Al4SiC4 in Pnma, orthorhombic by DFT (r2SCAN) → r2SCAN Boltzmann-transport lattice thermal conductivity κl along the best-conducting direction at 300 K 20.40 W/mK